First-principles data

Tl2HgSnS4 in I-42m was studied in DFT-r2SCAN, where its O2 uptake by weight in the first reaction step equals 11.2 %. Within r²SCAN+rVV10, RbInS2 in I4/mcm is found to have an O2 uptake by weight in the first reaction step of 8.1 %. Cs2PdSe4 in I-42d was studied in r²SCAN+rVV10, where its O2 uptake by weight in the first reaction step equals 3.1 %. bismuth diselenide (BiSe2) in C2/m was studied in r²SCAN+rVV10, where its O2 uptake by weight in the first reaction step equals 4.4 %. Within r²SCAN+rVV10, RbAgTe in P4/nmm is found to have an O2 uptake by weight in the first reaction step of 5.0 %. Within r²SCAN+rVV10, selenium disulfide (SeS2) in C2 is found to have an O2 uptake by weight in the first reaction step of 44.7 %. Within r²SCAN+rVV10, KAs2Te in Pnma is found to have an O2 uptake by weight in the first reaction step of 3.4 %. Within DFT-r2SCAN, iodide of Millon's base (Hg2NI) is found to have an O2 uptake by weight in the first reaction step of 3.0 %. HgCdSe2 in P3_221 was studied in r²SCAN+rVV10, where its O2 uptake by weight in the first reaction step equals 10.2 %. Within r²SCAN+rVV10, tellurium disulfide (TeS2) in C2 is found to have an O2 uptake by weight in the first reaction step of 29.2 %. Within r²SCAN+rVV10, CsAuSe3 in C2/c is found to have an O2 uptake by weight in the first reaction step of 5.6 %. Within r²SCAN+rVV10, AuPSe4 in P4_2/mcm is found to have an O2 uptake by weight in the first reaction step of 7.4 %. Pb2GeS4 in P21/c was studied in r²SCAN+rVV10, where its O2 uptake by weight in the first reaction step equals 5.2 %. Within r²SCAN+rVV10, CoAsS3 in Pnma is found to have an O2 uptake by weight in the first reaction step of 3.5 %. Within r²SCAN+rVV10, HgAu2Se2 in C2/m is found to have an O2 uptake by weight in the first reaction step of 3.5 %. As2PoTe2 in P21/c was studied in r²SCAN+rVV10, where its O2 uptake by weight in the first reaction step equals 7.8 %.